Compound, Case, Theory, Remark, "lg(r_net / s⁻¹) per site, competing pathways excluded, T = 150 °C", "lg(r_net / s⁻¹) per site, competing pathways excluded, T = 250 °C", "lg(r_net / s⁻¹) per site, competing pathways excluded, T = 350 °C", "lg(r_net / s⁻¹) per site, competing pathways excluded, T = 450 °C"
methylated amorphous SiO2 with 2.8 × 10¹⁴ Si-CH3/cm² and 1.4 × 10¹⁴ OH/cm² (SiOCH model), "reaction O-H* + Ru(EtCp)(dmpd) → O-Ru(dmpd)* + EtCpH (Ru(EtCp)(dmpd) = (2,4-dimethylpentadienyl)(ethylcyclopentadienyl)ruthenium), 1.45 nm² periodic slab, gas held at 10 Pa", transition-state theory on r²SCAN+rVV10, "this method missed its lab check on sticking probabilities; one patch of a glass that a learned potential made; the product can fall back, so it assumes a further step that takes 1 s; the slab may have a lower form; with estimated vibrations", -17.4, -16.8, -14.6, -12.6